Simulation summary

- melt-quenched amorphous Ge$_{36}$Se$_{32}$Te$_{32}$: r2SCAN+rVV10 (remark: a learned potential made the glass; this method failed its lab check; its conductivities tend to be low) Allen-Feldman thermal conductivity at 600 K 0.143 W/m·K
- melt-quenched amorphous Zr$_{0.54}$La$_{0.46}$O$_{1.493}$N$_{0.185}$: r2SCAN+rVV10 (remark: a learned potential made the glass; this method failed its lab check; its conductivities tend to be low) Allen-Feldman thermal conductivity at 100 K 0.424 W/m·K, Allen-Feldman thermal conductivity at 150 K 0.580 W/m·K, Allen-Feldman thermal conductivity at 200 K 0.689 W/m·K, Allen-Feldman thermal conductivity at 250 K 0.762 W/m·K, Allen-Feldman thermal conductivity at 400 K 0.872 W/m·K, Allen-Feldman thermal conductivity at 500 K 0.904 W/m·K
- melt-quenched amorphous Sb$_{39}$S$_{34}$Se$_{27}$: r2SCAN+rVV10 (remark: a learned potential made the glass; this method failed its lab check; its conductivities tend to be low) Allen-Feldman thermal conductivity at 600 K 0.184 W/m·K
- melt-quenched amorphous Hf$_{0.8}$Mg$_{0.12}$Sr$_{0.08}$O$_{1.643}$N$_{0.105}$: r2SCAN+rVV10 (remark: a learned potential made the glass; this method failed its lab check; its conductivities tend to be low) Allen-Feldman thermal conductivity at 600 K 0.942 W/m·K
- amorphous Al76Si24 oxynitride with 37% N: r2SCAN+rVV10 (remark: a learned potential made the glass; this method failed its lab check; its conductivities tend to be low) Allen-Feldman thermal conductivity at 600 K 1.78 W/m·K
- melt-quenched amorphous Ge$_{44}$Sb$_{21}$S$_{23}$Se$_{12}$: r2SCAN+rVV10 (remark: a learned potential made the glass; this method failed its lab check; its conductivities tend to be low) Allen-Feldman thermal conductivity at 600 K 0.207 W/m·K
- amorphous Si63Sr21K16 oxide: r2SCAN+rVV10 (remark: a learned potential made the glass; this method failed its lab check; its conductivities tend to be low) Allen-Feldman thermal conductivity at 100 K 0.375 W/m·K, Allen-Feldman thermal conductivity at 150 K 0.479 W/m·K, Allen-Feldman thermal conductivity at 200 K 0.551 W/m·K, Allen-Feldman thermal conductivity at 250 K 0.602 W/m·K, Allen-Feldman thermal conductivity at 400 K 0.697 W/m·K, Allen-Feldman thermal conductivity at 500 K 0.733 W/m·K
- melt-quenched amorphous 80.8SnO$_2$–15.5ZnO–3.6Ga$_2$O$_3$ (mol%): r2SCAN+rVV10 (remark: a learned potential made the glass; this method failed its lab check; its conductivities tend to be low) Allen-Feldman thermal conductivity at 100 K 0.431 W/m·K, Allen-Feldman thermal conductivity at 150 K 0.575 W/m·K, Allen-Feldman thermal conductivity at 200 K 0.676 W/m·K, Allen-Feldman thermal conductivity at 250 K 0.747 W/m·K, Allen-Feldman thermal conductivity at 400 K 0.859 W/m·K, Allen-Feldman thermal conductivity at 500 K 0.893 W/m·K
- melt-quenched amorphous Ge$_{43}$Si$_{19}$Te$_{38}$: r2SCAN+rVV10 (remark: a learned potential made the glass; this method failed its lab check; its conductivities tend to be low) Allen-Feldman thermal conductivity at 600 K 0.178 W/m·K
- melt-quenched amorphous Ge$_{49}$Si$_8$Te$_{29}$Se$_{14}$: r2SCAN+rVV10 (remark: a learned potential made the glass; this method failed its lab check; its conductivities tend to be low) Allen-Feldman thermal conductivity at 100 K 0.165 W/m·K, Allen-Feldman thermal conductivity at 150 K 0.175 W/m·K, Allen-Feldman thermal conductivity at 200 K 0.180 W/m·K, Allen-Feldman thermal conductivity at 250 K 0.182 W/m·K, Allen-Feldman thermal conductivity at 400 K 0.184 W/m·K, Allen-Feldman thermal conductivity at 500 K 0.185 W/m·K
- melt-quenched amorphous B$_{74}$Si$_{17}$O$_9$ (ρ = 2.063 g/cm³): r2SCAN+rVV10 (remark: a learned potential made the glass; this method failed its lab check; its conductivities tend to be low) Allen-Feldman thermal conductivity at 600 K 1.06 W/m·K
- melt-quenched amorphous 36ZrO$_2$–35SiO$_2$–23HfO$_2$–6TiO$_2$ (mol%): r2SCAN+rVV10 (remark: a learned potential made the glass; this method failed its lab check; its conductivities tend to be low) Allen-Feldman thermal conductivity at 100 K 0.374 W/m·K, Allen-Feldman thermal conductivity at 150 K 0.519 W/m·K, Allen-Feldman thermal conductivity at 200 K 0.624 W/m·K, Allen-Feldman thermal conductivity at 250 K 0.701 W/m·K, Allen-Feldman thermal conductivity at 400 K 0.833 W/m·K, Allen-Feldman thermal conductivity at 500 K 0.877 W/m·K
- melt-quenched amorphous 81.7SnO$_2$–11.2In$_2$O$_3$–7.1Ga$_2$O$_3$ (mol%): r2SCAN+rVV10 (remark: a learned potential made the glass; this method failed its lab check; its conductivities tend to be low) Allen-Feldman thermal conductivity at 600 K 0.922 W/m·K
- melt-quenched amorphous 70.4Al$_2$O$_3$–14.8La$_2$O$_3$–14.8TiO$_2$ (mol%): r2SCAN+rVV10 (remark: a learned potential made the glass; this method failed its lab check; its conductivities tend to be low) Allen-Feldman thermal conductivity at 100 K 0.458 W/m·K, Allen-Feldman thermal conductivity at 150 K 0.708 W/m·K, Allen-Feldman thermal conductivity at 200 K 0.898 W/m·K, Allen-Feldman thermal conductivity at 250 K 1.04 W/m·K, Allen-Feldman thermal conductivity at 400 K 1.27 W/m·K, Allen-Feldman thermal conductivity at 500 K 1.35 W/m·K
- melt-quenched amorphous Ge$_{44}$Te$_{32}$Se$_{24}$: r2SCAN+rVV10 (remark: a learned potential made the glass; this method failed its lab check; its conductivities tend to be low) Allen-Feldman thermal conductivity at 600 K 0.173 W/m·K
- melt-quenched amorphous 52Ta$_2$O$_5$–26Ga$_2$O$_3$–22Bi$_2$O$_3$ (mol%): r2SCAN+rVV10 (remark: a learned potential made the glass; this method failed its lab check; its conductivities tend to be low) Allen-Feldman thermal conductivity at 100 K 0.323 W/m·K, Allen-Feldman thermal conductivity at 150 K 0.431 W/m·K, Allen-Feldman thermal conductivity at 200 K 0.509 W/m·K, Allen-Feldman thermal conductivity at 250 K 0.567 W/m·K, Allen-Feldman thermal conductivity at 400 K 0.665 W/m·K, Allen-Feldman thermal conductivity at 500 K 0.697 W/m·K